Computed values

Task: estimate the DFT (PBEsol) result for the (110) surface of CoPdNi2 (space group P4/mmm) (5.4 Å film).
Answer: surface energy σ 2.37 J/m2